Calculated properties

1. adsorbate-free Ru(0001), surface Ru atom (bonded to H and 9 Ru, and to Si of the adsorbate; 0.1 Å above the adsorbate-free surface's top heavy atom) beside intact adsorbed SiH2, surface concentration Γ = 0.99 nm⁻²: RPBE ΔSCF on r2SCAN+rVV10 geometries (remark: its lab check passed, but had no case like this; partly dissociated, with a bond stretched by over 18%; at best metastable, as a reacted form is lower) E$_B$(Ru 3d5/2) (E$_F$ = 0, calibrated to one experimental line) 279.82 eV, XPS chemical shift of Ru 3d5/2 from the substrate component -0.18 eV